CH3CH2CH3* on Ru(0001) was studied in optB88-vdW//rev-vdW-DF2 (remark: the same calculation in rev-vdW-DF2 missed its lab check), where its chemisorption or physisorption energy (negative if bound) equals -0.47 eV and its formation energy with CH4(g) and H2(g) as reference states equals 0.86 eV.
Within RPBE-D3//r2SCAN+rVV10, trifluoroacetylacetone (enol) adsorbed on α-cristobalite SiO2(101) with 2.4 OSiMe3 and 2.4 OH per nm² (coverage 0.61 per nm², intact) (remark: not checked against measurements; distant slab atoms move, so it may depend on the cell's size; one of several forms of this termination; at best metastable, as a reacted form is lower in r2SCAN+rVV10) is found to have an E_slab+ads − E_slab − E_ads,free of -0.59 eV.
Within ωB97M-V//r2SCAN+rVV10, Ti(NMe2)4 adsorbed on β-Si3N4(0001) with 6.0 F and 6.0 NH per nm² (intact molecule, surface coverage 0.67 nm^-2) (remark: not checked against measurements) is found to have an E_slab+ads − E_slab − E_ads,free of -0.74 eV.
CF2 on am-Al2O3 with a surface OH concentration of 7.2×10¹⁴ cm⁻² (intact molecule, surface coverage 0.90 nm^-2) was studied in HSE06-D3//r2SCAN+rVV10 (remark: not checked against measurements; one small patch, and a learned potential made the glass; the surface is metastable, as it has a lower form; at best metastable, as a reacted form is lower in r2SCAN+rVV10; a bond of the surface opens), where its E_slab+ads − E_slab − E_ads,free equals -1.26 eV.